DFT results

Task: estimate the r²SCAN+D4 result for Bi3Te4 (space group R-3m).
Answer: magnetic moment 0.00 Bohr magnetons per atom

Task: estimate the DFT-r2SCAN result for YReCo (space group #74).
Answer: magnetic moment 0.00 Bohr magnetons per atom

Q: What does DFT-r2SCAN give for MnFeB (space group #12)?
A: The magnetic moment is 0.00 Bohr magnetons per atom.

Q: What does r²SCAN+U give for Ba$_2$NiTeO$_6$ (space group #12)?
A: The magnetic moment is 0.00 Bohr magnetons per atom.

Q: What does DFT-r2SCAN give for Al5GeO2N5 (space group P63mc)?
A: The magnetic moment is 0.00 Bohr magnetons per atom.

Task: estimate the DFT-r2SCAN result for CsCl-type NiIn.
Answer: magnetic moment 0.00 Bohr magnetons per atom

Task: estimate the r²SCAN+rVV10 result for Sc$_{15}$Os$_5$C$_{19}$ (space group #10).
Answer: magnetic moment 0.00 Bohr magnetons per atom

Task: estimate the DFT-r2SCAN result for Al$_2$BiSb$_2$ (space group #156).
Answer: magnetic moment 0.00 Bohr magnetons per atom

Q: What does DFT-r2SCAN give for Ag$_2$CdSnTe$_4$ (space group #7)?
A: The magnetic moment is 0.00 Bohr magnetons per atom.

Task: estimate the DFT-r2SCAN result for Mn$_3$FeCo$_4$ (space group #123).
Answer: magnetic moment 2.14 Bohr magnetons per atom

Q: What does DFT-r2SCAN give for ordered In$_{0.25}$Al$_{0.75}$Bi (space group #121)?
A: The magnetic moment is 0.00 Bohr magnetons per atom.

Task: estimate the DFT-r2SCAN result for La4TiNb4O15 (space group R-3c).
Answer: magnetic moment 0.09 Bohr magnetons per atom

Task: estimate the r²SCAN+rVV10 result for Tb$_7$HfS$_{12}$ (space group #58) (remark: 4f moments left out).
Answer: magnetic moment 0.00 Bohr magnetons per atom

Task: estimate the DFT-HSE06 result for N-Nb2O5 (space group C2/m).
Answer: magnetic moment 0.00 Bohr magnetons per atom

Q: What does optB86b-vdW give for KSi$_2$ (space group #164)?
A: The magnetic moment is 0.00 Bohr magnetons per atom.

Task: estimate the r²SCAN+U result for K2ZnV2O7 (space group P-421m).
Answer: magnetic moment 0.00 Bohr magnetons per atom